Formula, System, Theory, Minimum internuclear distance r_min(La–C) [angstrom], La–O distance [angstrom]
gaseous LaEt2(OH)⁺, "doublet, rearranged, cation of: diethyl(hydroxo)lanthanum", ωB97X-D3(BJ), 2.407, 2.100